Simulation summary

| Formula | Symmetry | Method | Electrons per atom (filled shells, Ba 5p) | Band centre from the Fermi level (filled shells, Ba 5p) [eV] | Electrons per atom (filled shells, Ag 4d) | Band centre from the Fermi level (filled shells, Ag 4d) [eV] |
|---|---|---|---|---|---|---|
| rhombohedral BaCa2Ag9 | R-3m, #166 | r²SCAN | 6.0 | -14.06 | 9.9 | -4.90 |